- Y2Ge2O7 (C2/m), +2% biaxial strain in the (001) plane: evGW0@r²SCAN calculated E_gap 6.62 eV
- YRuAl2 (Cmcm): optB86b-vdW calculated E_gap 0.00 eV
- LaZnGa (Imm2): r2SCAN meta-GGA calculated E_gap 0.00 eV
- ordered Hf0.5Ti0.5Nb4 (Cmmm), biaxial ε∥ = +4.5%, (010) plane: HSE03 calculated E_gap 0.00 eV
- WVS3Se (P3m1), biaxial ε∥ = +1%, (0001) plane: HSE06+D3(BJ) calculated E_gap 0.00 eV
- NdCoSi3 (I4mm): HSE06 hybrid DFT calculated E_gap 0.00 eV
- KSnHI2 (P21/m): HSE06 hybrid DFT calculated E_gap 3.02 eV
- RbKPdBr4 (Pmmm), sheared by +3.38% between the [001] and [100] axes: WC calculated E_gap 1.22 eV
- ordered TaTiGe0.5Si0.5 (P4mm), sheared by +0.75% between the [110] and [001] axes: HSE06 hybrid DFT calculated E_gap 0.00 eV
- Ga5AlN6 (Cmmm), biaxial ε∥ = +2%, (001) plane: HISS calculated E_gap 2.40 eV
- ordered Hf0.75Ti0.25P (P3m1), under an applied pressure of 5 GPa: HSE06 hybrid DFT calculated E_gap 0.00 eV
- Sr8RuPt3 (Pm-3m): r2SCAN meta-GGA calculated E_gap 0.00 eV
- HfSnO4 (C2/c): DFT (PBEsol) calculated E_gap 3.08 eV
- KCdSbCl6 (P312), biaxial ε∥ = -3%, (0001) plane: HSE06 hybrid DFT calculated E_gap 4.35 eV
- MoZn4 (Im-3m): DFT-LDA calculated E_gap 0.00 eV
- CsNaMoCl6 (P312): HSE12s calculated E_gap 1.82 eV
- ordered Lu2Te1.5S1.5 (Pm): PBEsol+D3(BJ) calculated E_gap 0.75 eV
- Mg4SeO3 (Pm-3m): HSE06 hybrid DFT calculated E_gap 4.67 eV
- Lu2Se3 (R-3c): HSE06 hybrid DFT calculated E_gap 2.89 eV
- TaNb3VN5 (P3m1): WC calculated E_gap 0.00 eV
- NiCuAl2 (P3m1): HSE12+SOC calculated E_gap 0.00 eV
- YZrTe (P4/nmm): r²SCAN+SOC calculated E_gap 0.00 eV
- LuTaO4 (I-4m2): DD-r²SCANH calculated E_gap 5.10 eV
- In2Ga5P3As4 (R3m): AK13 calculated E_gap 1.43 eV